Computed values

Formula & Case & Theory & Remark & C_Q (e²qQ/h) of ⁶⁷Zn [MHz] \\
\hline
amorphous InGaZnO4 of low density (5.53 g/cm³) & Zn atom (bonded to 4 O at 1.86 to 2.04 Å), defect-free, quenched sample 8 & r²SCAN with semicore states & such values missed their lab check; a learned potential made the glass & -27.0 \\